Simulation summary

Task: estimate the PBEsol ΔSCF on r²SCAN+rVV10 geometries result for a Nb atom (in Cl3Nb; bonded to 3 Cl, and to 4 Si and 3 Co of the surface) of reacted NbCl5 (split into Cl3Nb (on Co and Si) and 2 × Cl (on Si)) on clean CoSi2(111) with the surface stacking sequence Si/Co/Si (adsorbate coverage of 0.91 per nm²) (remark: its lab check passed, but had no case like this; its calibration, in a metal, may not carry over; other products may be lower; less sure for a transition metal in a compound).
Answer: binding energy of the Nb 3d5/2 photoemission line (zero at the Fermi level, calibrated using one measured line) 203.65 eV

Task: estimate the RPBE ΔSCF on r²SCAN+rVV10 geometries result for a Nb atom (in Cl2Nb; bonded to 2 Cl, and to 4 Mo of the surface) of reacted NbCl5 (split into Cl2Nb (on Mo) and 3 × Cl (on Mo)) on bare Mo(110) surface (adsorbate coverage of 0.89 per nm²) (remark: its lab check passed, but had no case like this; its calibration, in a metal, may not carry over; other products may be lower; less sure for a transition metal in a compound).
Answer: binding energy of the Nb 3d5/2 photoemission line (zero at the Fermi level, calibrated using one measured line) 203.28 eV